| Crystal | System | Theory | Remark | Adiabatic ionization energy [eV] |
|---|---|---|---|---|
| gaseous Mg(Me-amd) | name: (N,N'-dimethylacetamidinato)magnesium | ωB97M-V//ωB97X-D3(BJ) | not checked against measurements | 5.67 |